Calculated properties

Co5 Mn1 [Cmmm] | r2SCAN | largest atom-resolved magnetic moment 3.44 Bohr magnetons | spontaneous magnetization 2.15 T | spin polarization ratio at the Fermi energy (absolute value) 55 % | magnetic energy difference ΔE = E_other − E_FM (lowest-energy other order) 107 meV per magnetic atom
Cd8 P32 Si16 Ta1 Zn7 [I-4] | r2SCAN | largest atom-resolved magnetic moment 0.96 Bohr magnetons | spontaneous magnetization 0.03 T
Ba16 O48 Re1 Ti12 Zr3 [R3m] | r2SCAN | largest atom-resolved magnetic moment 1.30 Bohr magnetons | spontaneous magnetization 0.00 T | magnetic energy difference ΔE = E_other − E_FM (lowest-energy other order) -2 meV per magnetic atom
Co1 Fe6 [R-3m] | r2SCAN | largest atom-resolved magnetic moment 2.88 Bohr magnetons | spontaneous magnetization 2.53 T | spin polarization ratio at the Fermi energy (absolute value) 60 % | magnetic energy difference ΔE = E_other − E_FM (lowest-energy other order) 160 meV per magnetic atom